Simulation summary

We ran r2SCAN meta-GGA on orthorhombic ordered Sc2In0.5Ga0.5 in Amm2, no. 38 and found that its length of lattice vector a is 6.205 angstrom, its lattice parameter b is 4.932 angstrom, its c-axis length is 8.522 angstrom, its theoretical density is 4.640 g cm⁻³, its mean distance to the closest neighbouring atom is 2.912 angstrom and its average distance from Ga to its 11 nearest neighbors is 3.100 angstrom.